Computed values

When Ag (100) deposited on ScAlCO (10-11) is calculated with r²SCAN+rVV10 with HSE06 band edges (remark: this method failed a lab check: a barrier's change between two metals on one substrate), the Schottky barrier to the conduction band is 0.717 eV and the Schottky barrier to the valence band is 0.451 eV. We ran r²SCAN+rVV10 with HSE06 band edges on monolayer SnS2 on Ag(111) (remark: this method failed a lab check: a barrier's change between two contacts, against spectra) and found that its Schottky barrier to the conduction band is 0.138 eV and its Schottky barrier to the valence band is 2.33 eV. We ran r²SCAN with HSE06 band edges on Ti on InAlAs2(001) (remark: this method failed a lab check: a barrier's change between two contacts on one III–V crystal; this method failed a lab check: a barrier's change between two nitrides or other such compounds on Si or Ge) and found that its Schottky barrier to the conduction band is 0.578 eV and its Schottky barrier to the valence band is 0.782 eV. When Zr5Ge3 on Ge(001) is calculated with r²SCAN with HSE06 band edges, the Schottky barrier to the conduction band is 0.556 eV and the Schottky barrier to the valence band is 0.0964 eV.